compound & case & method & remark & mean ICOHP of the intact back bonds to La before the modification (surface O bonded to 1 H of the added atoms) [eV] & mean ICOHP of the intact back bonds to La after the modification (surface O bonded to 1 H of the added atoms) [eV] \\
\hline
hexagonal La$_2$O$_3$(0001) with 11.6 HBr nm⁻² adsorbed on the initially clean surface & 1.20 nm^2 surface supercell & r²SCAN+rVV10 & a rebuilt layer, which a real surface needn't reach; from a provisional projection & -2.07 & -2.91 \\